DFT results

Formula & Space group & Case & experiment & Method & Remark & Electron affinity [eV] \\
\hline
2H-Te2W & - & 2D sheet, 1 layer & - & optB88-vdW & - & 3.85 \\
LiBiO3 & R-3c & (11-20) surface, 10.9 Å film & - & HSE06@PBE & - & 7.61 \\
Ag2AlAs2GaI2 & C2 & (100)-oriented surface, 9.2 Å film & - & PBEsol+D3 & - & 4.10 \\
4H-S2Sn & P63mc & 2D sheet, 3 layers & S2Sn (P-3m1): electron affinity = 4.2 eV & PBE+D3(BJ) & - & 5.31 \\
In3Ga2P3As2 & R3m & (11-20) surface, 4.1 Å film & - & DFT (PBEsol) & - & 3.71 \\
BaCd2Sb2 & P-3m1 & (11-20)-oriented surface, 7.3 Å film & - & DFT (PBE) & - & 3.31 \\
CaSiSr & Pnma & (010)-oriented surface, 9.8 Å film & - & DFT (PBE) & - & 1.40 \\
STe2Zn3 & P3m1 & (11-20)-oriented surface, 4.1 Å film & - & rSCAN & - & 2.86 \\
HgZnCl4 & - & sheet & - & WC & - & 4.93 \\
LaLuO3 & P3m1 & (11-20)-oriented surface, 5.6 Å film & - & DFT (PBE) & - & 1.50 \\
LiPS3 & C2/m & (110)-oriented surface, 11.3 Å film & - & DFT (PBE) & - & 4.36 \\
F6K2Pt & P-3m1 & (10-10)-oriented surface, 10.2 Å film & - & HSE06@PBE & - & 2.75 \\
Cd5HgS6 & Cm & (010)-oriented surface, 18.9 Å film & - & r2SCAN meta-GGA & - & 4.61 \\
HfO4Ti & P21/m & (010)-oriented surface, 5.5 Å film & - & LDA+U & - & 3.71 \\
GeMgO6Sc2 & P21/c & (010)-oriented surface, 5.3 Å film & - & HSE06 hybrid DFT & - & 2.50 \\
Ge2SSe3Sn2 & Pm & 2D sheet, 1 layer & - & HSE06@PBE & doubtful & 3.76 \\
In2O3 & C2/m & (001)-oriented surface, 6.6 Å film & In2O3 (Ia-3): electron affinity = 4.5 eV & vdW-DF2 & - & 6.10 \\
Cl3I5In8 & - & 2D sheet & - & DFT (PBE) & doubtful & 2.84 \\
AgTeTl & Pnma & (010)-oriented surface, 9.9 Å film & - & DFT-LDA & doubtful: the cells may differ in a second way, such as a distortion that only some of them made, so their differences needn't come from the stated change & 3.86 \\
MoO6W & Pm & 2D sheet, 1 layer & - & DFT-LDA & doubtful & 7.37 \\
Hg2Te3Zn & Imm2 & (010)-oriented surface, 6.9 Å film & - & DFT (PBEsol) & - & 4.07 \\
InN3Ti2 & P-3m1 & (10-10)-oriented surface, 5.3 Å film & - & DFT (PBEsol) & - & 4.67 \\
wurtzite CdO & P63mc & (11-20)-oriented surface, 7.3 Å film & - & DFT (PBEsol) & - & 5.28 \\
InP & - & slab model of the (110) surface, about 8 Å thick, with N for the outermost P & - & HSE06@PBE & - & 5.08 \\
zinc-blende SiGe & F-43m & (110) surface, 11.7 Å film, hydrogen-capped & - & PBE0@PBE & - & 2.93 \\
CuGaSTe & R3m & (11-20)-oriented surface, 6.0 Å film & - & PBE+D3(BJ) & - & 4.59 \\
AsGa2P & P-4m2 & (100)-oriented surface, 9.8 Å film & - & PBEsol+D3 & - & 4.20 \\
AgGaNBr & R3m & (11-20) surface, 10.0 Å film & - & DFT (PBE) & - & 5.49 \\
InAs & - & (110) film, about 9 Å thick, with P for the outermost As & - & PBE+D3(BJ) & - & 4.17 \\
rock-salt MgO & - & (110)-oriented surface, 10.4 Å film & MgO (Fm-3m): electron affinity = 1 eV & r2SCAN meta-GGA & - & 2.14 \\
Mg3Zn2O5 & Immm & (001) surface, 15.1 Å film & - & DFT (PBE) & - & 4.48 \\
IrSi2Ta & Pmn21 & (100)-oriented surface, 4.1 Å film & - & DFT-LDA & - & 4.84 \\